Simulation summary

According to DFT-LDA, Ta3NbP4 in C2 (remark: doubtful: it includes the strain energy of another functional's geometry) has an enthalpy of formation of -1.06 eV/atom.
At the SevenNet-l3i5 (machine-learned potential) level, TaMo4 in Fmmm shows an enthalpy of formation of -0.08 eV/atom.
At the PET-OMat-S (machine-learned potential) level, Zr2Si in I4/mcm shows an enthalpy of formation of -0.79 eV/atom. In the lab, it shows a formation enthalpy of -209.2 kJ/mol.
At the DFT (PBEsol) level, hydrophilite (CaCl2) shows an enthalpy of formation of -2.46 eV/atom. In experiments on it, the formation enthalpy is -795.4 kJ/mol (298 K).
According to PET-MAD-S 1.6 (machine-learned potential), Ir2PdCuB2 in Cc has an enthalpy of formation of -0.30 eV/atom.
According to MS2, YRe2GeC in Cmcm (remark: doubtful: it includes the strain energy of another functional's geometry) has an enthalpy of formation of -0.26 eV/atom.
According to DFT (PBEsol), CrSi in P213 has an enthalpy of formation of -0.37 eV/atom. When it is measured, the formation enthalpy is -15 kcal/mol (298 K).
At the DFT (PBE) level, ZrSe2 in Pca21 (remark: doubtful: it includes the strain energy of another functional's geometry) shows an enthalpy of formation of -1.21 eV/atom.